First-principles data

HSE gives monoclinic CsLiRbSb (space group P21/m, #11) (remark: doubtful) an orientationally averaged effective hole mass (harmonic average) of 1.982 m_0. r²SCAN gives trigonal Ge10PbSn5 (space group P3m1, #156) a calculated density of 5.722 g/cm^3, a mean nearest-neighbour (NN) spacing of 2.564 Å, an a-axis length of 4.260 Å, a length of lattice vector c of 28.20 Å and an average distance from the Pb site to its 4 nearest neighbors of 2.690 Å. r²SCAN predicts that cubic GeIrMnMo (space group F-43m, #216) (remark: doubtful) has a magnetization M of 0.52 Bohr magnetons per atom. r²SCAN gives monoclinic ClK2N2 (space group C2/m, #12) (+0.75% uniaxial deformation along [100]) an a-axis length of 7.545 Å, a b-axis length of 4.214 Å, a length of lattice vector c of 7.996 Å, a calculated density of 2.004 g/cm^3, a mean nearest-neighbour (NN) spacing of 2.188 Å and a minimum first-shell distance around K of 2.749 Å. MACE-MPA-0 (machine-learned potential) predicts that Y4SeTe5 (space group C2/m) has a lowest zone-centre optic mode frequency (negative when imaginary) of 44.14 1/cm. optB88-vdW predicts that GeZrO3 (space group P4mm) has a cell volume per atom of 14.3 Å³ per atom. LDA predicts that tetragonal Pd4Si3Sr2 (space group I-4m2, #119) (remark: doubtful: it includes the strain energy of another functional's geometry) has a formation energy of -0.71 eV per atom. LDA gives cubic BPt6Ti2 (space group Fm-3m, #225) a DOS within ~0.2 eV of EF of 1.571 states/eV per atom, a spin polarization near the Fermi level of 37.48 % and a largest single-site spin moment (m_max) of 0.732 Bohr magnetons. r²SCAN predicts that β-Li3N (space group P63/mmc) (+4.5% shear strain between [11-20] and [1-100]) has an electron effective mass m* of 0.35 m_0. As measured, LaB6 (Pm-3m) has a bulk modulus of 170 GPa (200 K, from elastic constants). GGA-PBEsol gives cubic lanthanum hexaboride (LaB6) (space group Pm-3m, #221) a B0 of 181 GPa. LDA predicts that monoclinic AlInSe2Te (space group Cm, #8) (remark: doubtful: it includes the strain energy of another functional's geometry) has a formation energy of -0.49 eV per atom. SevenNet-l3i5 (machine-learned potential) predicts that hexagonal Co6MoTi (space group P-6m2, #187) (biaxially strained by -3% in the (0001) plane, cell otherwise fixed) has a strain energy Es of 34.56 meV per atom and a mean in-plane stress (negative in compression) of -17.47 GPa. HSE12 gives orthorhombic Ag3AuSr4 (space group Pmm2, #25) a calculated bandgap energy of 0.00 eV. r²SCAN gives triclinic As3Ca2Cr (space group P-1, #2) a ΘD (elastic) of 246.3 K. r²SCAN predicts that orthorhombic AlMo5 (space group Cmmm, #65) has a DOS within ~0.2 eV of EF of 0.787 states/eV per atom, a GH of 95.74 GPa, a Hill Young's modulus EH of 252.7 GPa, a VRH Poisson's ratio of 0.320, a longitudinal sound velocity vl (polycrystalline) of 6.309 km/s and an aggregate shear-wave velocity VS of 3.249 km/s. SevenNet-0 (machine-learned potential) predicts that orthorhombic MgPbSe3Sn (space group Imm2, #44) has a cell volume per atom of 26.3 Å³ per atom. r²SCAN predicts that CaCuZn2Se4 (space group I-42m) has a cell volume per atom of 24.9 Å³ per atom. r²SCAN+SOC predicts that hexagonal AgBiCa (space group P63mc, #186) (at a pressure of 4 GPa) has a calculated bandgap energy of 0.00 eV. LDA gives tetragonal In6MgSc (space group P4/mmm, #123) a DOS within ~0.2 eV of EF of 0.594 states/eV per atom. PBEsol+DMFT gives tetragonal CoNb3 (space group P4/mmm, #123) (at the lattice parameters of Nb3Ru) a calculated bandgap energy of 0.00 eV. GGA-PBEsol predicts that orthorhombic SeTe7Zn8 (space group Pmm2, #25) has a formation energy of -0.43 eV per atom. HSE06+D3 predicts that monoclinic S4ScTa (space group P2/m, #10) ((100) plane strained biaxially by +0.8%) has a first-shell Ta bond distance (max.) of 2.470 Å and an out-of-plane strain normal to (100) of -0.277 %. r²SCAN gives monoclinic Ba2MgSrTe4 (space group P2/m, #10) a cell volume per atom of 37.8 Å³ per atom. GGA-PBEsol gives hexagonal CuGeHf (space group P63/mmc, #194) a cell volume per atom of 15.6 Å³ per atom. WC predicts that cubic Ag7Cd (space group Fm-3m, #225) (at the lattice parameters of Ag7In) has a DOS within ~0.2 eV of EF of 0.293 states/eV per atom. GGA-PBEsol predicts that tetragonal Mg5Sc3 (space group I4/mmm, #139) has a cell volume per atom of 22.4 Å³ per atom. BEEF-vdW gives monoclinic GeSi5Y4 (space group C2/m, #12) (ε = +1% along [001], all other strain components zero) a DOS within ~0.2 eV of EF of 0.290 states/eV per atom. SOGGA predicts that orthorhombic AuBaGa2 (space group Cmcm, #63) has a formation energy of -0.54 eV per atom. mBEEF gives monoclinic Co2Fe3Ni7 (space group C2, #5) ((001) plane strained biaxially by +2%) a calculated bandgap energy of 0.00 eV. r²SCAN+D3(BJ) predicts that monoclinic C10H8I2N2Pt (space group C2/c, #15) (at a pressure of 6 GPa) has a lowest zone-centre optic mode frequency (negative when imaginary) of 23.25 1/cm. GGA-PBEsol gives tetragonal CoNi4Si3Y2 (space group P-4m2, #115) (at a pressure of 4 GPa) a change in cell volume of -2.473 %. PBEsol+DMFT predicts that hexagonal Co3Si (space group P63/mmc, #194) (+1.5% uniaxial deformation along [1-100]) has a largest persistent d-electron local moment in the paramagnet of 0.300 Bohr magnetons, a largest equal-time local magnetic moment of any d shell of 1.440 Bohr magnetons and a mass enhancement factor of 1.553.